DFT results

the reaction Ir(Cp)* → Ir* + (Cp)* on Ir(100) | harmonic transition-state theory on optB88-vdW//rev-vdW-DF2 (remark: the same calculation in rev-vdW-DF2 missed its lab check on barriers; DFT didn't follow the whole path) | lg(k_fwd/s⁻¹) at 200 °C: -3.4 | lg(k_fwd/s⁻¹) at 300 °C: -0.9 | lg(k_fwd/s⁻¹) at 400 °C: 0.9 | log10(k_rev/s⁻¹) at 300 °C, per site at unit coverages: -1.5
reaction Ru(Me-amd)2(CO)2* → Ru(CH3NC(CH3)NCH2)(Me-amd)(CO)2* + H* on Ru(10-15) precovered with 5.9 NH per nm², 1.69 nm² cell, Me-amd: N,N'-dimethylacetamidinate | harmonic transition-state theory on r²SCAN+rVV10//rev-vdW-DF2 (remark: the same calculation in rev-vdW-DF2 missed its lab check on clean surfaces' barriers; the layer rearranges into a higher form than its reference, and a lower one may exist; the search may have missed a lower arrangement of the layer; may be too fast, as any rise to the separated fragments isn't counted) | lg(k_fwd/s⁻¹) at 200 °C: 6.1 | lg(k_fwd/s⁻¹) at 300 °C: 7.4 | lg(k_fwd/s⁻¹) at 400 °C: 8.4 | common logarithm of the reaction probability per surface collision from the gas phase at 300 °C, layer blocking not included: 0.0